Calculated properties

Formula  Space group  System  Method  Remark  Result
ScAgP2O7  C2  neutral Cu at an interstitial site, 33-atom host supercell  PBEsol+U  doubtful  total spin moment m_s of the cell 0.002 μB; largest atomic spin magnetic moment 0.000 μB
K2Po  Fm-3m  (111) surface, 19.1 Å film  DFT-r2SCAN  -  E_vac − E_CBM 1.53 eV
Pd6NiCu  P4/mmm  Al incorporated on the Ni sublattice, on 1 of 4 sublattice sites  PET-OMat-S (machine-learned potential)  -  substitution energy E_sub -2.54 eV
Ca3WN3  P63/m  -  DFT-PBEsol  -  atomic volume 17.1 A^3/atom
Cs2SiF2Br2Cl2  Fmmm  -  DD-RSH-CAM  -  theoretical bandgap energy 7.42 eV
In3Ga3P4Sb2  P1  -  DFT-r2SCAN  -  density of states within about 0.4 eV of the Fermi energy 0.041 states/eV per atom
InGaSb2  Pmn21  Al incorporated on the In sublattice (site 2 of 2), on 1 of 8 sublattice sites  DFT-r2SCAN  -  theoretical HOMO-LUMO gap 0.178 eV
(1 0 0) Nb6VPt surface  I4/mmm  11.4 Å thick layer  r²SCAN+SOC  doubtful: it includes the strain energy of another functional's geometry  surface energy γ 2.31 J m-2
Ti5Rh3  P63/mcm  Mo incorporated on the Ti sublattice (8-fold site), on 1 of 20 sublattice sites  DFT-r2SCAN  -  a-axis lattice constant 7.574 Å; lattice parameter c 5.048 Å; mean dopant–neighbour distance over the 8 closest atoms 2.616 Å; ΔV_atom/V_atom 0.126 %
SrBiFeTiO6  R3  Se substituting for O (next to 1 Fe and 1 Ti), 1 in 24  DD-r²SCANH  not the ground state  theoretical widest DOS gap near the Fermi level E_F 2.671 eV; theoretical HOMO-LUMO gap 2.671 eV; total spin moment m_s of the cell 20 μB; largest atomic spin magnetic moment 4.027 μB
(1 1 0) YAlSi surface  I41md  4.3 Å thick layer  DFT-PBEsol  -  surface energy γ 1.29 J m-2
Ti2TaNbAl11Hg  P4/mmm  -  DFT-HSE06  -  density of states within about 0.4 eV of the Fermi energy 0.322 states/eV per atom
BaNi4O8  R-3m  -  DFT-HSE06  -  density of states within about 0.4 eV of the Fermi energy 0.020 states/eV per atom; DOS spin polarization near E_F 2.70 %
LiLa2NbO6  P21/c  (010) surface, 8.6 Å film  DFT-PBEsol  -  ionization potential (IP) 5.53 eV
(0 0 1) Co2Cu2Al surface  I4/mmm  21.3 Å thick layer  BEEF-vdW  doubtful: it includes the strain energy of another functional's geometry  surface energy γ 1.44 J m-2
VOBr2I  C2/m  -  HSE06+D3(BJ)  doubtful: it includes the strain energy of another functional's geometry  enthalpy of formation -1.24 eV per atom